{"formula": "Sr14Ni7O27", "sg": "Immm", "xc": "r2SCAN meta-GGA", "shear modulus G [GPa]": 66, "modulus of elasticity [GPa]": 168}